Calculated properties

Fe5CoPd4 (Cmmm) | SCAN+rVV10 | net spin moment 1.81 μB/atom
CoNi4Cu3 (P2/m), +2% biaxial strain in the (001) plane | PBEsol+SOC | net spin moment 0.41 μB/atom